Computed values

clean W(110), reaction HfCp(NMe2)3 → C11H22HfN3* + H* (by C-H scission; HfCp(NMe2)3 = (cyclopentadienyl)tris(dimethylamido)hafnium) at a full inhibitor layer of acetic acid (bound by AcOH → C2H3O2* + ½ H2; 7.4 per nm²), less one molecule per cell,, 1.48 nm² cell, gas at 10 Pa
functional: transition-state theory on r2SCAN+rVV10
remark: not checked against measurements; a product has no bond to the surface, and might desorb; with estimated vibrations
log10 of the backward rate constant (s⁻¹) at 250 °C: -1.1

amorphous HfO₂ (6.7 OH nm⁻²) with co-adsorbed MoOCl₃ and Cl from MoOCl₄ dissociation, reaction MoOCl3* + H2 → MoHOCl2* + HCl, 1.19 nm² cell, gas at 10 Pa
functional: transition-state theory on r2SCAN+rVV10
remark: not checked against measurements; a lower path may exist; one patch of a glass that a learned potential made; other bonds change too; the precursor's own reaction is doubtful; the reference surface relaxed to a lower form
log10 of the backward rate constant (s⁻¹) at 250 °C: 7.1

clean Ru(0001), reaction WCl5 → WCl3* + Cl* + Cl* (in which further bonds part too), 1.01 nm² cell, gas at 10 Pa
functional: transition-state theory on r2SCAN+rVV10
remark: this method missed its lab check on sticking probabilities; other bonds change too
log10 of the backward rate constant (s⁻¹) at 250 °C: 4.2

bare TiN(100), reaction [C5H7O2]* + Mo(C6H6)2 → [C5H7O2]Mo(C6H6)* + C6H6 at a full inhibitor layer of acetylacetone (enol) (bound by Hacac → C5H7O2* + ½ H2; 3.4 per nm²), less one molecule per cell,, 1.78 nm² cell, gas at 10 Pa
functional: transition-state theory on rev-vdW-DF2//r2SCAN+rVV10
remark: not checked against measurements; from a constrained structure, not a true saddle; the top may be a constrained point on the way into the layer; with estimated vibrations
log10 of the backward rate constant (s⁻¹) at 250 °C: 3.7

amorphous Al₂O₃ with 7.2 OH/nm², reaction C3H9OSi* + H2 → C3H10OSi + H* at a full inhibitor layer of chlorotrimethylsilane (bound by SiMe3Cl + H* → SiC3H9* + HCl; 2.7 per nm²), 1.11 nm² cell, gas at 10 Pa
functional: transition-state theory on ωB97M-V//r2SCAN+rVV10
remark: r2SCAN+rVV10 missed its lab check on layers' densities and losses; one patch of a glass that a learned potential made; other bonds change too; the slab has a lower form
log10 of the backward rate constant (s⁻¹) at 250 °C: 6.4
Arrhenius desorption energy E_des of the gaseous product, T = 250 °C: 1.25 eV
log10 of the rate coefficient for desorption of the gaseous product in s⁻¹ at 250 °C: 6.4

clean Mo(110), reaction MoCl5 → MoCl4* + Cl* at a full inhibitor layer of isopropanol (bound by iPrOH → C3H7O* + ½ H2; 3.9 per nm²), 1.54 nm² cell, gas at 10 Pa
functional: transition-state theory on r2SCAN+rVV10
remark: not checked against measurements; other bonds change too; the inhibitors move aside, over an unknown barrier; with estimated vibrations
log10 of the backward rate constant (s⁻¹) at 400 °C: 11.6
log10 of the site-normalised forward rate (s⁻¹) at 400 °C, reverse step neglected: 4.1

amorphous SiO₂ with 4.1 OH/nm², reaction O-H* + MoF6 → O-MoF5* + HF at a full inhibitor layer of bis(dimethylamino)dimethylsilane (bound by SiMe2(NMe2)2 + H* → SiC4H12N* + C2H7N; 2.1 per nm²), less one molecule per cell,, 1.45 nm² cell, gas at 10 Pa
functional: transition-state theory on optB88-vdW//r2SCAN+rVV10
remark: not checked against measurements; one patch of a glass that a learned potential made; the reference layer relaxed to a lower form; the slab has a lower form; with estimated vibrations
log10 of the backward rate constant (s⁻¹) at 400 °C: 6.6
log10 γ (γ = reaction probability per collision) at 400 °C: -7.4